When SnSc2Te4 [R-3m] is calculated with MGGAC, the computed direct gap Eg,dir is 0.941 eV. When CsNO3 [R3m] is calculated with LC-ωPBE, the computed electronic band gap is 11.02 eV. We ran r²SCAN on HfPdGa2 [P4/mmm, no. 123] and found that its density of states within about 0.2 eV of the Fermi energy is 0.395 states/eV per atom, its mean carrier speed at the Fermi energy is 7.061 10⁵ m/s, its directionally averaged bare plasma frequency is 5.824 eV, its ωp (basal plane) is 6.072 eV, its c-axis Drude plasma frequency is 5.292 eV and its orientation-averaged ρλ product is 10.78 10⁻¹⁶ Ω m². We ran GGA-PBEsol on KSnSb [P3m1, no. 156] and found that its computed direct gap Eg,dir is 0.349 eV.